{"formula": "CuZnPCl", "case": "sheet, on the lattice of MnZnPCl", "xc": "DFT (PBEsol)", "electronic density of states near the Fermi level (within about 0.2 eV) [states/eV per atom]": 0.914, "electron spin polarization in an energy window around EF [%]": -59.96, "largest atomic spin magnetic moment [μB]": 0.226}
{"formula": "C1 Ge3 Pb1 Si3", "sg": "Cm", "xc": "DFT (PBEsol)", "remark": "doubtful", "electronic density of states near the Fermi level (within about 0.2 eV) [states/eV per atom]": 0.056}
{"formula": "WZrS2Te2", "sg": "P-6m2", "case": "on the lattice of WMoS2Te2", "xc": "optB88-vdW", "electronic density of states near the Fermi level (within about 0.2 eV) [states/eV per atom]": 0.625}
{"formula": "Au2 In1 Mg1 Sn1", "sg": "P-6m2", "xc": "PW91", "electronic density of states near the Fermi level (within about 0.2 eV) [states/eV per atom]": 0.356}
{"formula": "NbSF2", "sg": "P4/mmm", "case": "-3% biaxial strain in the (001) plane", "xc": "MS2", "electronic density of states near the Fermi level (within about 0.2 eV) [states/eV per atom]": 0.410, "mean magnitude of the group velocity on the Fermi surface [10⁵ m/s]": 5.456, "E_strain [meV per atom]": 34.21, "mean in-plane normal stress in the tension-positive convention [GPa]": -10.01}
{"formula": "Nb1 Se1 Te1", "sg": "P-6m2", "xc": "DFT (PBE)", "electronic density of states near the Fermi level (within about 0.2 eV) [states/eV per atom]": 1.050}
{"formula": "Ag5CuSn2", "sg": "Pm", "case": "+1% uniaxial strain along [100], other dimensions held", "xc": "DFT (PBE)", "electronic density of states near the Fermi level (within about 0.2 eV) [states/eV per atom]": 0.267}
{"formula": "As1 Ga1 In1 N1", "sg": "P3m1", "xc": "DFT (PBE)", "electronic density of states near the Fermi level (within about 0.2 eV) [states/eV per atom]": 0.306}